crystal	symmetry	system	functional	remark	result
interstitially incorporated Na in amorphous Y2O3	-	charge state +1, averaged over cells	DD-PBE0 on r2SCAN geometries	not checked against measurements; a learned potential made the glass	activation barrier for moving 10 Å from the ground-state site 2.63 eV
clean Si(001)-(2×1) with one P atom in the nearest equivalent top-layer site not bonded to the reaction site	-	reaction AsH3(g) → AsH2* + H* (dissociative adsorption) at the two atoms of one dimer (bare Si and bare Si), A = 2.36 nm² per surface cell	RPBE//r2SCAN+rVV10	r2SCAN+rVV10 missed its lab check on barriers; the adsorbed state is at another site	activation energy with respect to the adsorbed reactant 0.57 eV
HfSiO4	I41/amd	P on Si's site, net spin 1 μB at charge -2 and 0 μB at charge -3	HISS	one charge is never the lowest (negative U); it has rearranged away from the named sites; such values missed their lab check	vertical optical transition energy for electron ionization at q = -3 3.95 eV; vertical optical emission energy, defect to valence band, charge -3 before capture 4.26 eV
InGaZnO4	P2/m, #10	Ga-site Si adjacent to Ga-site Si, Ga and Zn ordered in rows, charge +2, Ci but nearly C2h symmetry, local vibrational mode: the 8th highest of 8	DFT-r2SCAN	-	fraction of the mode's kinetic energy on one of the two Si atoms of the defect 0.06; fraction of the mode's kinetic energy on an O atom 1.62 Å from the defect's Si (smaller fraction of 2 such atoms) 0.05
Si(001)-2×1 without spectator adsorbates	-	band of the Ge-Cl stretch of Cl bonded to Ge (one mode per cell) at the reacting site before the step Cl* + H* → HCl(g) (at neighbouring atoms of two dimers in one row (Ge-Cl and Ge-H)), in-plane cell area of 2.4 nm²	DFT-PBEsol	not checked against measurements	infrared intensity I_⊥ (per cell, field perpendicular to the surface plane) 16 km/mol
N2O adsorbed at the bare (111) facet of Cu2O	-	molecular adsorption, coverage 0.81 nm⁻²	rev-vdW-DF2//r2SCAN+rVV10	distant slab atoms move, so it may depend on the cell's size; the surface is metastable, as it has a lower form	electronic adsorption energy ΔE_ads, exothermic negative -0.72 eV
SiH2 on Si-terminated NiSi2(111)	-	-	RPBE//rev-vdW-DF2	the same calculation in rev-vdW-DF2 missed its lab check	ΔE_f [SiH4(g)/H2(g) reference] 0.04 eV
CCHCHCCHC adsorbed on Rh(111) precovered with 4.0 CO per nm²	-	1.01 nm² cell	rev-vdW-DF2	this method missed its lab check on clean surfaces	ΔE_f [CH4(g)/H2(g) reference] 6.19 eV; adsorption energy relative to that on the clean surface (positive = destabilized) 0.06 eV